{"formula": "Sn3In2Pr3", "sg": "Cmcm", "xc": "DFT (r2SCAN)", "remark": "4f moments left out", "magnetic moment [μB per atom]": 0.00}
{"formula": "Sc2InAl2", "sg": "P4/mbm", "xc": "DFT (r2SCAN)", "ΔH_f [eV/atom]": -0.45}
{"formula": "ScInTe3", "sg": "Cmc21", "xc": "DFT (r2SCAN)", "calculated density [g/cm^3]": 5.24, "energy above the convex hull of competing phases [meV per atom]": 16, "crystal binding energy relative to isolated atoms [eV/atom]": 3.58}
{"formula": "CoMn2", "sg": "I4/mmm", "xc": "DFT (r2SCAN)", "ΔH_f [eV/atom]": -0.23}
{"formula": "Bi2VTi4", "sg": "I4/mcm", "xc": "DFT (r2SCAN)", "calculated density [g/cm^3]": 7.64, "energy above the convex hull of competing phases [meV per atom]": -3, "crystal binding energy relative to isolated atoms [eV/atom]": 4.21, "electronic density of states at the Fermi level N(E_F) [per eV per atom]": 0.85}
{"formula": "calcite-type FeBO3", "xc": "HSE06 with independent particles, at long wavelengths", "static birefringence Δn (HSE06, IPA)": 0.054, "zero-frequency refractive index n(0) from HSE06 bands in the IPA": 1.99, "lab value": "refractive index = 2.1 (calcite type, single crystal, at 525 nm)"}
{"formula": "Tl2SeBr2Cl4", "sg": "I4/m", "xc": "HSEsol", "magnetic moment [μB per atom]": 0.00}
{"formula": "CdMn2O4", "sg": "I41/amd", "xc": "r2SCAN+U", "ΔH_f [eV/atom]": -1.85}
{"formula": "V3LaO9", "sg": "P2_1/m", "xc": "HSE06+D3", "theoretical electronic band gap [eV]": 4.35}
{"formula": "CrFeMgO4", "sg": "Imma", "xc": "DFT (r2SCAN)", "ΔH_f [eV/atom]": -2.32}
{"formula": "Cu3BiSe4", "sg": "R3m", "xc": "hybrid DFT (HSE06)", "ΔH_f [eV/atom]": -0.23}
{"formula": "RbNaO", "sg": "P4/nmm", "xc": "DFT (r2SCAN)", "high-frequency dielectric constant ε_∞ (r2SCAN)": 3.11}
{"formula": "AlNi2Ge3", "sg": "P-4m2", "case": "spin-orbit: if heavy", "xc": "DFT (r2SCAN)", "r2SCAN resistivity of a square wire of width 8 nm at 300 K, including any spin-orbit correction [μΩ·cm]": 26.7}
{"formula": "Zr4Pd2N", "sg": "Fd-3m", "xc": "DFT (r2SCAN)", "shear modulus [GPa]": 62, "Young's modulus [GPa]": 165}
{"formula": "Ca3In4O9", "sg": "Cmm2", "xc": "DFT (r2SCAN)", "magnetic moment [μB per atom]": 0.00}
{"formula": "GaPt3B", "sg": "R32", "case": "(10-17) face", "xc": "DFT (r2SCAN)", "remark": "perhaps lowered by a distortion", "surface formation energy [J m-2]": 1.31}
{"formula": "BaSiP2", "sg": "I-42d", "case": "(102) face", "xc": "DFT (r2SCAN)", "surface formation energy [J m-2]": 0.72}
{"formula": "Ta4Cu2O11", "sg": "C2/c", "xc": "DFT (r2SCAN)", "ΔH_f [eV/atom]": -2.60}
{"formula": "MgZnSeS", "sg": "P3m1", "xc": "AMSET without the carriers' screening of phonons (r2SCAN's bands fitted to HSE06's, with spin-orbit coupling)", "relative contribution of polar optical phonons to electron scattering in the pure crystal at 900 K [%]": 96, "n-type power factor anisotropy at 900 K (AMSET, best-axis peak over worst-axis value at the same doping)": 1.4, "AMSET power factor at 900 K and optimal electron doping along the most favourable axis [μW/(cm K²)]": 4.4, "electrical conductivity σ calculated with AMSET for 10¹⁹ cm⁻³ electron doping at 900 K [S/cm]": 63, "μ_e (n = 10¹⁹ cm⁻³, 900 K, AMSET) [cm²/Vs]": 39}
{"formula": "BaBi2O6", "sg": "P-31m", "xc": "PBE0, of the electrons alone, at long wavelengths", "birefringence": 0.257, "refractive index (RI)": 1.912}
{"formula": "InGeAs", "sg": "Imm2", "xc": "r2SCAN+rVV10", "ΔH_f [eV/atom]": -0.17}
{"formula": "chalcopyrite SnZnP2", "xc": "AMSET without the carriers' screening of phonons (r2SCAN's bands fitted to HSE06's, with spin-orbit coupling)", "p-type carrier mobility at 600 K computed with AMSET [cm²/Vs]": 86, "AMSET-calculated p-type power factor maximized over carrier concentration at 600 K [μW/(cm K²)]": 53.2, "Seebeck coefficient calculated with AMSET at 600 K and a hole concentration of 10¹⁹ cm⁻³ [μV K⁻¹]": 420, "dimensionless figure of merit at 600 K, optimized over hole concentration, for an assumed phonon thermal conductivity": 1.32, "hole drift mobility along the second-best axis at T = 600 K from AMSET [cm²/Vs]": 86, "hole POP scattering rate at 600 K (undoped crystal) [per ps]": 38.0}
{"formula": "Ti3ScN4", "sg": "Cmmm", "xc": "linear response in PBEsol", "electron-phonon interaction constant λ": 0.57}
{"formula": "GaI3O9", "sg": "P6_3", "xc": "DFT (r2SCAN)", "ΔH_f [eV/atom]": -0.62}